Ge(111):H (1 H per top Ge), etch step (*Ge)GeH3 + *Ge-H → *Ge + *Ge + GeH4(g) (GeH4 leaving, with a neighbour's H; once the site has reacted with 2 H2), 1.25 nm² surface cell; r²SCAN+rVV10 (remark: may include the relief of strain in an etched pit); ΔZPE (separated products minus reactants): -0.07 eV
(100) HfF4 surface, ligand transfer F* + CH3COOH → CH3COO* + HF, which hands CH3COO to a top Hf atom (originally bonded to 6 F), 1.52 nm² surface cell; r²SCAN+rVV10 (remark: the product has a lower form); ZPVE correction to ΔE_rxn (separated products relative to separated reactants): -0.06 eV